First-principles data

formula & system & method & remark & result \\
\hline
As2Se3 glass & one He atom, at one cell's bottleneck, centred 2.15 Å from the nearest atom of the undisturbed glass, closest contact He to Se 2.62 Å, at the transition state & r²SCAN+rVV10 & a learned potential made the glass; the top is approximate, as no saddle converged & net Bader charge of the helium atom -0.04 e; maximum host-atom displacement 0.54 Å; strain energy E_strain of the host glass 0.14 eV \\
silicon-rich amorphous SiN:H containing 13 at.% hydrogen (modeled as Si52N56H16) & one He atom, at one cell's bottleneck, in a ring of 4 Si and 4 N atoms, centred 1.87 Å from the nearest atom of the undisturbed glass, closest contact He to N 2.01 Å, at the transition state & r²SCAN+rVV10 & the glass is a bond-switching model & net Bader charge of the helium atom -0.07 e; maximum host-atom displacement 1.79 Å; strain energy E_strain of the host glass 0.26 eV \\
single He atom inserted into amorphous Ti35Al15N50 & in one cell, at the most stable site, with nearby atoms N 2.40, N 2.44, N 2.47, Al 2.51, N 2.64, Al 2.73, N 2.73, Al 2.86, Ti 2.92, Ti 2.94, Ti 2.97, Ti 2.98, Ti 3.17, Ti 3.47, Ti 3.69 Å away & r2SCAN meta-GGA & a learned potential made the glass & net Bader charge of the helium atom -0.06 e; approximate partial atomic volume of helium 2.3 Å³; change in the cell's magnetic moment on adding He 0.08 μ_B; maximum host-atom displacement d_max (found for titanium) 0.91 Å \\
In2O3 glass & one He atom, at one cell's bottleneck, in a ring of 5 In and 5 O atoms, centred 1.41 Å from the nearest atom of the undisturbed glass, closest contact He to O 2.04 Å, at the transition state & r²SCAN+rVV10 & a learned potential made the glass; bonds of the glass change & net Bader charge of the helium atom -0.04 e; maximum host-atom displacement 1.20 Å; strain energy E_strain of the host glass 0.97 eV \\